Simulation summary

formula & space group & case & functional & result & measured \\
\hline
ZrTi4N & C2/c & interstitial B & r2SCAN meta-GGA & binding energy Eb of one inserted B atom 0.58 eV; ΔV on adding one B atom 7.7 Å^3; M_tot(host cell + one B atom) − M_tot(host cell) 0.00 μ_B & - \\
RbBaPO4 & Pnma & - & r2SCAN+rVV10 & bulk modulus B0 65 GPa & - \\
Co3Fe4(PO4)6 & P-1 & element: O, u: Fe 0.5 & r2SCAN+U with 0.5 eV on Fe & surface oxygen vacancy formation energy 4.36 eV & - \\
chalcopyrite AgAlS2 & - & - & r2SCAN+rVV10 & ρ 3.95 g/cm3; energy above the lowest-energy combination of other phases -62 meV per atom; crystal binding energy relative to isolated atoms 4.16 eV per atom & density = 3.94 g/cm³ (chalcopyrite) \\
Sn15GeH64 & P1 & (010) surface & r2SCAN+rVV10 & surface energy γ 0.09 J/m2 & - \\
LaAu3Sn2 & Immm & - & r2SCAN meta-GGA & shear modulus of elasticity 23 GPa; Young's modulus 62 GPa & - \\
MgCoO2 & P4/mmm & - & r2SCAN+U+rVV10 & net magnetic moment μ 0.00 Bohr magnetons per atom & - \\
AgZn2InS4 & I-4 & - & DD-r2SCANH with spin-orbit coupling & calculated band-gap energy 2.49 eV & Ag0.5In0.5ZnS2 (alloy): optical gap = 1.95 eV (solid solution of ZnS and AgInS2) \\
Ba3Au3Zn & Imm2 & neutral Zn vacancy, Zn-rich & r2SCAN meta-GGA & E_form 0.42 eV & - \\
MoTe2(0001) & P63/mmc & - & band alignment (HSE06, as a correction to r2SCAN+rVV10) & band-edge margin for hydrogen production at pH 7 with the HSE06 hybrid functional 0.08 eV; OER driving force of photogenerated holes at pH 7 from HSE06 -0.43 eV; lesser of the H₂ and O₂ evolution margins in neutral water at the lowest-energy facet with the HSE06 hybrid functional -0.43 eV & - \\
CaAl2O4(10-1) & P21 & against: SiC & band alignment (HSE06, as a correction to r2SCAN) & HSE06 conduction band offset relative to cubic SiC 1.84 eV; valence-band discontinuity ΔEv seen by holes from cubic SiC (HSE06 hybrid functional) 1.95 eV; lower of the HSE06 electron and hole injection barriers from cubic SiC at the lowest-energy surface 1.84 eV & - \\
YTa63N64 & Fm-3m & - & DFT (PBEsol) & net magnetic moment μ 0.00 Bohr magnetons per atom & - \\
AgCuHgSiSe4 & I-4 & N at the Se position (N_Se) & r2SCAN, against HSE06's band edges & defect acceptor level above the valence band edge 0.05 eV; deepest defect level measured from the nearest band edge 0.05 eV & - \\
Ra3Ir2O9 & R-3c & neutral missing O atom (v_O), O-rich growth conditions & r2SCAN meta-GGA & E_form 2.78 eV & - \\
Sr4Ca11ZnO16 & I4/mmm & - & r2SCAN0 & net magnetic moment μ 0.00 Bohr magnetons per atom & - \\
half-Heusler LuPtBi & - & - & r2SCAN meta-GGA & net magnetic moment μ 0.00 Bohr magnetons per atom & - \\